DFT results

## low-density a-InGaZnO4 model with ρ = 5.53 g·cm⁻³, O atom (bonded to 4 In; 3.59 Å from the defect) at an O vacancy (charge 0; the missing O was bonded to 2 In and 1 Zn; nearest metals In at 1.6 Å, In at 1.9 Å, Zn at 3.4 Å, Zn at 3.4 Å and Zn at 3.5 Å)
DFT (r2SCAN) results
remark: not checked against measurements; a learned potential made the glass; with the core hole its sign may differ
O 1s binding energy shift in the initial-state approximation, relative to the O mean in the pristine film: -0.11 eV
defect-induced initial-state shift in the O 1s binding energy of the same atom: -0.02 eV